DFT results

Within r2SCAN, Sr2Pd3AlGe4 [P-4m2] is found to have a formation energy from the elements of -0.67 eV/atom.
Ca3Pt3Tl2Pb [Amm2] was studied in r2SCAN, where its formation energy from the elements equals -0.76 eV/atom.
Y2Au3Al4Si2 [Cmmm] was studied in r2SCAN, where its formation energy from the elements equals -0.73 eV/atom.
Within r2SCAN, TlSi3BO8 [P-1] is found to have a formation energy from the elements of -2.70 eV/atom.
Within r2SCAN, Ra3Ta2O8 [R-3m] is found to have a formation energy from the elements of -3.17 eV/atom.
Within r2SCAN, YbBe2AsP [P3m1] is found to have a formation energy from the elements of -0.82 eV/atom.
Within r2SCAN, TiMnSi4 [P2] is found to have a formation energy from the elements of -0.30 eV/atom.
TiW2Ir9 [P4/mmm] was studied in r2SCAN, where its formation energy from the elements equals -0.50 eV/atom.
Within r2SCAN, HfVFe [Imma] is found to have a formation energy from the elements of -0.15 eV/atom.
Within r2SCAN+U, Na2Fe3Cl8 [R-3] is found to have a formation energy from the elements of -1.48 eV/atom.
Within r2SCAN, La5Mg8Sn8 [C2/m] is found to have a formation energy from the elements of -0.64 eV/atom.
BaCu5In [I-4m2] was studied in r2SCAN, where its formation energy from the elements equals 0.04 eV/atom.